compound	space group	theory	phonon contribution to the Helmholtz free energy (T = 50 K) [meV/atom]	phonon contribution to the Helmholtz free energy (T = 100 K) [meV/atom]	phonon contribution to the Helmholtz free energy (T = 200 K) [meV/atom]	phonon contribution to the Helmholtz free energy (T = 298 K) [meV/atom]	phonon contribution to the Helmholtz free energy (T = 600 K) [meV/atom]	phonon contribution to the Helmholtz free energy (T = 1000 K) [meV/atom]
magnesium cobalt chromium sulfide Mg2CoCr3S8	R-3m	r²SCAN	48	47	37	17	-82	-272
Ca3(SeO4)(TeO3)2	P2_1	r²SCAN	64	61	49	29	-69	-254
strontium zinc bismuth phosphide Sr2ZnBiP	P2_1/m	r2SCAN+rVV10	23	17	-10	-48	-207	-478
rubidium sesquioxide	P1	r²SCAN	35	28	3	-33	-185	-444
Mn2Se3S	Pm	r2SCAN+rVV10	34	31	13	-15	-142	-371
Pb3O(OH)2I2	C2/m	r²SCAN	81	74	50	17	-121	-360
W2OF8	P1	r2SCAN+U+rVV10	58	55	41	18	-88	-284
BaSc2Si3O10	P2_1/m	r²SCAN	86	84	77	63	-11	-161
Ca-Ir-Sn compound CaIrSn2	Cmcm	r²SCAN	24	19	-4	-39	-189	-448
Cd2PCl2	P21/c	r²SCAN	28	22	-3	-39	-191	-452
NbSe2Br2	C2/m	r2SCAN+rVV10	29	24	2	-30	-172	-421
anti-CdCl2-type cesium oxide	-	r2SCAN+rVV10	19	10	-22	-66	-243	-538
TmCuS2	Pnma	r²SCAN	32	28	8	-22	-158	-397
SrPdP	P63/mmc	r²SCAN	28	23	1	-32	-176	-426
Zr-Rh-Zn compound Zr4RhZn	P4/mmm	r²SCAN	25	21	-1	-34	-180	-433
LiEuP4O12	C2/c	r²SCAN	97	96	88	75	3	-142
wurtzite-stannite Cu2MgSiS4	-	r²SCAN	45	42	28	4	-109	-316
MgFe3Cr8O16	P-4m2	r2SCAN+U	75	74	68	56	-17	-167
Sr-Mg compound SrMg	Pm-3m	r²SCAN	19	12	-16	-55	-221	-501
Cs2ZnBr4	Pnma	r2SCAN+rVV10	13	2	-36	-85	-281	-600
C3H9AlCl3P	P2_1/m	r2SCAN+rVV10	192	189	180	165	96	-35
chromium dinitride	P-6m2	r²SCAN	113	112	110	104	60	-49
gamma-palladium(II) chloride	-	r2SCAN+rVV10	36	32	13	-15	-145	-375
YPtAs	P63/mmc	r²SCAN	23	18	-7	-43	-198	-463